DFT results

Calculations on a freestanding (111)-oriented Hf0.5Zr0.5O2 thin film 6 cation layers thick, cut from the ferroelectric orthorhombic Pca2_1 phase (polar axis c, Hf and Zr in alternate planes, with 1 × (OH⁻ added on the positive face and H⁺ added on the negative face), doped with 2 N for O and 1 O vacancy per 45 Å² cell, dopants in the outermost cation layer at the polarization's negative face) with r²SCAN+rVV10 (remark: not checked against measurements; includes a lasting rearrangement of the host; sensitive to the arrangement of H; the k-mesh can miss a band edge) yield an ionization potential of the positively poled surface of 6.38 eV, an ionization energy of the negative polar surface of 6.04 eV, an electron affinity of the positive polar surface of 2.60 eV, a P− surface electron affinity of 2.26 eV and a computed band gap (counting any surface states) of 3.8 eV.
Calculations on inward diffusion of O at the Si/Ti-terminated TiSi(210) surface (axes b < c < a, 1.0 O atoms/nm², from its most stable site on the surface to that up to 2.15 Å deep) with rev-vdW-DF2 (remark: not checked against measurements) yield an overall energy barrier without zero-point correction of 1.98 eV, a zero-point energy correction to the barrier of 0 eV and an attempt frequency at 300 °C of 4.9e+12 s⁻¹.
With DD-PBE0 on HSE06 geometries, we obtain for Pt on Ti's site in tetragonal SrTiO3 (I4/mcm) (charge -1, spin 1/2, about C1 symmetry, nucleus: Ti with 6 O at 1.81 to 2.06 Å, 3.94 Å from the atom with the most spin) (remark: some of the distortion may be the host's own) an integrated spin magnetization in the atom's Voronoi volume of 0.053 electrons.
Calculations on a single Pd adatom on bare GaAs(110) (unreacted with the surface) with PBEsol (remark: the same calculation in r2SCAN+rVV10 missed its lab check) yield an E_bind vs. free atom (> 0 if bound) of 4.16 eV.
With DD-PBE0 on HSE06 geometries, we obtain for Ca on Al's site next to O on N's site in wurtzite AlN (P63mc) (charge +1, spin 1/2, about C1 symmetry, nucleus: Al with 4 N at 1.86 to 1.94 Å, 1.94 Å from the atom with the most spin) an aluminum-27 nuclear quadrupole coupling eQV_zz/h of 9.25 MHz and an integrated spin magnetization in the atom's Voronoi volume of -0.001 electrons.
With PBEsol on HSE06 geometries, we obtain for Co incorporated on the Al sublattice (Co_Al) in α-Al2O3 (R-3c, No. 167) (charge -1, spin 3/2, about C3 symmetry, nucleus: Al with 6 O at 1.81 to 1.98 Å, 3.57 Å from the atom with the most spin, mean of 3 alike) an aluminum-27 nuclear quadrupole coupling eQV_zz/h of -3.66 MHz and an integrated spin magnetization in the atom's Voronoi volume of 0.002 electrons.
Calculations on Au diffusion in bulk fcc Ir with PBEsol (remark: the same calculation in r2SCAN missed its lab check) yield a total activation energy for diffusion of 4.34 eV.
Calculations on C incorporated on the As sublattice (C_As) in c-BAs (charge -1, Td symmetry, atom: the defect's C, with 4 B as neighbours) with r²SCAN yield an on-site force constant along the stiffest axis (all other atoms fixed) of 18.3 eV/Å², an on-site IFC (intermediate axis, other atoms fixed) of 18.3 eV/Å² and an on-site force constant along the softest direction (all other atoms fixed) of 18.3 eV/Å².